Within HSE06 on r2SCAN geometries, an O atom (bonded to 3 In and 1 Zn; 3.85 Å from the defect) at an O vacancy (charge 0; the missing O was bonded to 2 In, 1 Ga and 1 Zn; nearest metals Ga at 1.6 Å, Zn at 1.7 Å, In at 2.5 Å, In at 3.2 Å and Ga at 3.8 Å) in a-InGaZnO<sub>4</sub> (low density, 5.24 g/cc) (remark: such values missed their lab check; a learned potential made the glass) is found to have a ¹⁷O C_Q of 2.49 MHz.